DFT results

r²SCAN run on tetragonal Ca2PtZn3Ga4 (#115) finished: Ca 3d PDOS at EF (states/eV/Ca atom) = 0.40, Pt 5d PDOS at EF (states/eV/Pt atom) = 0.38, Zn 3d PDOS at EF (states/eV/Zn atom) = 0.014, Ga 4s PDOS at EF (states/eV/Ga atom) = 0.062, Ga 4p PDOS at EF (states/eV/Ga atom) = 0.46
r²SCAN run on tetragonal CaNiRh2B (#123) finished: Ca 3d PDOS at EF (states/eV/Ca atom) = 0.091, Ni 3d PDOS at EF (states/eV/Ni atom) = 0.94, Rh 4d PDOS at EF (states/eV/Rh atom) = 0.64, B 2p PDOS at EF (states/eV/B atom) = 0.056
r²SCAN run on orthorhombic Ti2ZnB2 (#65) finished: Ti 3d PDOS at EF (states/eV/Ti atom) = 0.57, Zn 3d PDOS at EF (states/eV/Zn atom) = 0.015, B 2p PDOS at EF (states/eV/B atom) = 0.082
r²SCAN run on tetragonal ordered Nb2W0.5Mo2.5 (#123) finished: Nb 4d PDOS at EF (states/eV/Nb atom) = 0.38, W 5d PDOS at EF (states/eV/W atom) = 0.25, Mo 4d PDOS at EF (states/eV/Mo atom) = 0.54